Simulation summary

Q: What does r²SCAN give for GaPdZrLi (I-4m2) (remark: doubtful)?
A: The total (electronic + ionic) dielectric constant is 26.3.

Task: estimate the r²SCAN result for Zn<sub>3</sub>BeSeTe<sub>3</sub> (Cm).
Answer: total (electronic + ionic) dielectric constant 9.7

Q: What does N12 give for Al<sub>2</sub>MgGeN<sub>4</sub> (I-42m)?
A: The total (electronic + ionic) dielectric constant is 8.7.

Q: What does GGA-PBEsol give for Mg2AlGaAs2O2 (Pc) (remark: doubtful)?
A: The total (electronic + ionic) dielectric constant is 13.7.

Task: estimate the r²SCAN result for Cu4TiTe4 (I-42m) (+0.75% uniaxial strain along [110]).
Answer: total (electronic + ionic) dielectric constant 12.6

Q: What does r2SCAN+D3(BJ)-ATM give for ZnBeSe<sub>2</sub> (Pmn2<sub>1</sub>)?
A: The total (electronic + ionic) dielectric constant is 8.5.

Task: estimate the r²SCAN result for IrSrCsH<sub>6</sub> (F-43m).
Answer: total (electronic + ionic) dielectric constant 12.3

Task: estimate the GGA-PBEsol result for AlRbSe<sub>2</sub> (R-3m).
Answer: total (electronic + ionic) dielectric constant 12.2